DFT results

formula; space group; method; remark; net spin moment [μ_B/atom]; experiment
KCuSc2Se4; Cmcm, no. 63; r2SCAN+rVV10; -; 0.00; -
YNiSi2; Cmcm, no. 63; r2SCAN+rVV10; -; 0.00; -
NaSr5Mn6O18; Cmc21; DFT-r2SCAN; the magnetic order is undecided; 0.03; -
CaRu2O6; P-31m, no. 162; DFT-r2SCAN; -; 0.00; -
KFe12Ge6; P-62m; DFT-r2SCAN; -; 1.61; -
Sr8Bi2Te5; I4/mmm, no. 139; r2SCAN+rVV10; -; 0.00; -
CaLu2O4; Cmcm; DFT-r2SCAN; -; 0.00; -
CsRu3O6; P21/m; DFT-r2SCAN; the magnetic order is undecided; 0.00; -
Nb2PdSe6; Cmc21, no. 36; r2SCAN+rVV10; -; 0.00; -
YZrPd2; Amm2; DFT-r2SCAN; -; 0.00; -
Mo8O23; P2/c, no. 13; r2SCAN+U; -; 0.00; -
europium monoxide; Fm-3m, no. 225; DFT-r2SCAN; -; 3.49; saturation moment per atom 3.4 μB (rock-salt)
Ba8Pd8O23; P-1, no. 2; r2SCAN+U; -; 0.00; -
RbPaO3; Pm-3m, no. 221; DFT-r2SCAN; -; 0.00; -
NbSe2Br2; P-1, no. 2; r2SCAN+rVV10; -; 0.00; -
zirconium nitride fluoride; P21/c, no. 14; r2SCAN+rVV10; -; 0.00; -
silver antimony selenide; Pnma, no. 62; r2SCAN+D4; -; 0.00; -
AuAs; P42/mmc, no. 131; DFT-r2SCAN; -; 0.00; -
NdInSbN; P63mc, no. 186; DFT-HSE06; 4f moments left out; 0.00; -
Ca4PbO5; C2/m, no. 12; DFT-HSE06; -; 0.00; -
KGeTaO5; P21/c, no. 14; DFT-r2SCAN; -; 0.00; -
Ti4Sb7Se17; P1, no. 1; r2SCAN+D4; -; 0.00; -
Pr11Bi2V6O28(AsO4)5; C2, no. 5; DFT-r2SCAN; 4f moments left out; 0.00; -
ZrTi5N6; C2/m; DFT-r2SCAN; -; 0.00; -